Q: What does PBEsol (partly with r²SCAN force constants) + T-matrix and Boltzmann transport give for a substitutional manganese impurity at the aluminum site (MnAl) in zinc-blende AlSb (RTA at 300 K, q = -1, S = 5/2, n_def = 1×10²⁰ cm⁻³, without phonon–carrier scattering) (remark: the same calculation in r2SCAN missed its lab check on dopants that give free carriers; the defect's scattering is probably a little low; leaves out scattering by the defect's spin or reorientation)?
A: The phonon frequency (below which 50% of the heat is carried) is 1.1 THz and the phonon mean free path (below which 50% of the heat is carried) is 550 nm.

Task: estimate the r²SCAN + T-matrix and Boltzmann transport result for a cobalt interstitial defect (Co_i) in alpha-Al2O3 (space group R-3c) (RTA at 300 K, q = +1, S = 2/2, n_def = 1×10²⁰ cm⁻³, without phonon–carrier scattering) (remark: this method missed its lab check on dopants that give free carriers; the defect's scattering is probably a little low; leaves out scattering by the defect's spin or reorientation).
Answer: phonon frequency (below which 50% of the heat is carried) 3.9 THz and phonon mean free path (below which 50% of the heat is carried) 55 nm

Task: estimate the r²SCAN + T-matrix and Boltzmann transport result for a substitutional silver impurity at the silicon site (AgSi) in 4H-SiC (4H, Si(h) site, q = -1, 2 unpaired e⁻, no phonon–carrier scattering, defect density 1e20 cm⁻³, RTA at 300 K) (remark: this method missed its lab check on dopants that give free carriers; the defect's scattering is probably a little low; leaves out scattering by the defect's spin or reorientation; may not be converged in the phonon mesh; rough, as its electronic state depends on the k-points; the force constants are rough; sensitive to a small gap between the defect's levels).
Answer: phonon frequency (below which 50% of the heat is carried) 2.1 THz and phonon mean free path (below which 50% of the heat is carried) 520 nm

Q: What does r²SCAN + T-matrix and Boltzmann transport give for Ta on In's site in wurtzite InN (space group P63mc) (charge +2, no free-carrier scattering, 1e20 defects/cm³, 300 K, relaxation-time approximation) (remark: this method missed its lab check on dopants that give free carriers; the defect's scattering is probably a little low)?
A: The phonon frequency (below which 50% of the heat is carried) is 1.9 THz and the phonon mean free path (below which 50% of the heat is carried) is 290 nm.

Q: What does HSE06 (partly with r²SCAN force constants) + T-matrix and Boltzmann transport give for an aluminum interstitial defect (Al_i) in zinc-blende GaP (charge state +1, free-carrier scattering neglected, defect concentration 1 × 10²⁰ cm⁻³, T = 300 K, RTA) (remark: the same calculation in r2SCAN missed its lab check on dopants that give free carriers; the defect's scattering is probably a little low; may not be converged in the phonon mesh)?
A: The phonon frequency (below which 50% of the heat is carried) is 1.2 THz and the phonon mean free path (below which 50% of the heat is carried) is 850 nm.

Task: estimate the r²SCAN + T-matrix and Boltzmann transport result for P on Si's site in β-Si3N4 (space group P63/m) (charge -3, P relaxed off the site, like an interstitial beside a vacancy, no free-carrier scattering, 1e20 defects/cm³, 300 K, relaxation-time approximation) (remark: this method missed its lab check on dopants that give free carriers; the defect's scattering is probably a little low; may not be converged in the phonon mesh; this method makes the pure crystal's conductivity far too high).
Answer: phonon frequency (below which 50% of the heat is carried) 2.7 THz and phonon mean free path (below which 50% of the heat is carried) 510 nm

Q: What does PBEsol (partly with r²SCAN force constants) + T-matrix and Boltzmann transport give for a substitutional palladium impurity at the magnesium site (PdMg) in rock-salt MgO (charge state +2, free-carrier scattering neglected, defect concentration 1 × 10²⁰ cm⁻³, T = 300 K, RTA) (remark: the same calculation in r2SCAN missed its lab check on dopants that give free carriers; the defect's scattering is probably a little low)?
A: The phonon frequency (below which 50% of the heat is carried) is 6.1 THz and the phonon mean free path (below which 50% of the heat is carried) is 24 nm.

Task: estimate the HSE06 (partly with r²SCAN force constants) + T-matrix and Boltzmann transport result for a substitutional iridium impurity at the silicon site (IrSi) in zinc-blende GeSi (space group F-43m) (ordered host, 1×10²⁰ defects per cm³ in charge state +1, at 300 K, within the RTA, excluding free-carrier scattering) (remark: the same calculation in r2SCAN missed its lab check on dopants that give free carriers; from a small supercell, whose images affect the defect strongly; the real, disordered material conducts heat much less well).
Answer: phonon frequency (below which 50% of the heat is carried) 1.7 THz and phonon mean free path (below which 50% of the heat is carried) 120 nm

Q: What does r²SCAN + T-matrix and Boltzmann transport give for Re on In's site in ZnInGaO4 (space group R3m) (ordered model, charge +1, 3 unpaired electrons, no free-carrier scattering, 1e20 defects/cm³, 300 K, relaxation-time approximation) (remark: this method missed its lab check on dopants that give free carriers; the defect's scattering is probably a little low; leaves out scattering by the defect's spin or reorientation; the real, disordered material conducts heat much less well)?
A: The phonon frequency (below which 50% of the heat is carried) is 1.7 THz and the phonon mean free path (below which 50% of the heat is carried) is 170 nm.

Q: What does HSE06 (partly with r²SCAN force constants) + T-matrix and Boltzmann transport give for a substitutional germanium impurity at the zinc site (GeZn) in sphalerite ZnSe (defect charge q = 0, n_def = 1 × 10^20 cm^-3, T = 300 K, RTA solution) (remark: the same calculation in r2SCAN missed its lab check; from a small supercell, whose images affect the defect strongly)?
A: The phonon frequency (below which 50% of the heat is carried) is 1.9 THz and the phonon mean free path (below which 50% of the heat is carried) is 60 nm.

Q: What does PBEsol (partly with r²SCAN force constants) + T-matrix and Boltzmann transport give for Y on Ga's site in zinc-blende GaSb (space group F-43m) (neutral, Y relaxed off the site, like an interstitial beside a vacancy, 1e20 defects/cm³, 300 K, relaxation-time approximation) (remark: the same calculation in r2SCAN missed its lab check; from a small supercell, whose images affect the defect strongly; the host's gap nearly or wholly closes in this functional)?
A: The phonon frequency (below which 50% of the heat is carried) is 0.65 THz and the phonon mean free path (below which 50% of the heat is carried) is 550 nm.

Q: What does PBEsol (partly with r²SCAN force constants) + T-matrix and Boltzmann transport give for a zinc interstitial defect (Zn_i) in zinc-blende InAs (charge state +2, free-carrier scattering neglected, defect concentration 1 × 10²⁰ cm⁻³, T = 300 K, RTA) (remark: the same calculation in r2SCAN missed its lab check on dopants that give free carriers; the defect's scattering is probably a little low; the host's gap nearly or wholly closes in this functional)?
A: The phonon frequency (below which 50% of the heat is carried) is 0.80 THz and the phonon mean free path (below which 50% of the heat is carried) is 400 nm.

Q: What does PBEsol (partly with r²SCAN force constants) + T-matrix and Boltzmann transport give for a fluorine interstitial defect (F_i) in corundum-type Ga2O3 (charge state -1, free-carrier scattering neglected, defect concentration 1 × 10²⁰ cm⁻³, T = 300 K, RTA) (remark: the same calculation in r2SCAN missed its lab check on dopants that give free carriers; the defect's scattering is probably a little low)?
A: The phonon frequency (below which 50% of the heat is carried) is 2.4 THz and the phonon mean free path (below which 50% of the heat is carried) is 65 nm.

Q: What does HSE06 (partly with r²SCAN force constants) + T-matrix and Boltzmann transport give for a zinc interstitial defect (Zn_i) in wurtzite GaN (defect charge q = 0, n_def = 1 × 10^20 cm^-3, T = 300 K, RTA solution) (remark: the same calculation in r2SCAN missed its lab check)?
A: The phonon frequency (below which 50% of the heat is carried) is 1.8 THz and the phonon mean free path (below which 50% of the heat is carried) is 1200 nm.